Simulation summary

PBE run on cubic Sr4Bi3 (I-43d), neutral Sr antisite on the Bi site, supercell size: 28 atoms finished: density of states within about 0.4 eV of the Fermi level = 0.147 states/eV per atom
r2SCAN+rVV10 run on rocksalt LaSb, neutral Sb self-interstitial, supercell size: 32 atoms (remark: doubtful) finished: density of states within about 0.4 eV of the Fermi level = 0.323 states/eV per atom
PBE run on triclinic Mg2La12InPb (P1) finished: density of states within about 0.4 eV of the Fermi level = 1.344 states/eV per atom, energy of mixing from MgLa6In and MgLa6Pb in the Cm structure = -0.934 meV/atom
PBEsol run on hexagonal NbWTe4 (P-6m2) finished: density of states within about 0.4 eV of the Fermi level = 0.472 states/eV per atom
SCAN run on tetragonal Ba2NbTiO6 (P4/mmm), La-for-Ba substitution, La doping level: 25% finished: density of states within about 0.4 eV of the Fermi level = 0.275 states/eV per atom
r²SCAN run on orthorhombic Ag4In3Sn (Pmm2) finished: density of states within about 0.4 eV of the Fermi level = 0.321 states/eV per atom
PBEsol run on MnFe2Pd4Ni5 (Pmm2), Co substituting for Ni (next to 4 Fe, 4 Ni and 4 Pd), 5% Co finished: density of states within about 0.4 eV of the Fermi level = 0.829 states/eV per atom, spin polarisation near the Fermi level = -40.09 %, net spin moment of the cell = 57.79 μB, largest spin moment on one atom = 3.425 μB
r²SCAN run on trigonal PtSTe (P-3m1), neutral S antisite on the Te site, supercell size: 24 atoms finished: density of states within about 0.4 eV of the Fermi level = 0.339 states/eV per atom
PBE+D3(BJ) run on trigonal NbWSSe3 (P3m1), Mo-for-W substitution, site fraction 1/4 (remark: doubtful) finished: density of states within about 0.4 eV of the Fermi level = 0.413 states/eV per atom
PBE run on hcp Ni (P63/mmc) finished: density of states within about 0.4 eV of the Fermi level = 1.660 states/eV per atom, spin polarisation near the Fermi level = -74.87 %, largest spin moment on one atom = 0.702 μB; vs observed: Ni (fcc, Fm-3m): ordered moment = 0.6 μB (for Ni, 0 K, neutron diffraction)
PBEsol run on Sn4Si4C5Ge3 (Pm) finished: density of states within about 0.4 eV of the Fermi level = 0.156 states/eV per atom
PBEsol run on cubic TaWMo2 (Fm-3m), Ag-for-Mo substitution, site fraction 1/16 finished: density of states within about 0.4 eV of the Fermi level = 0.548 states/eV per atom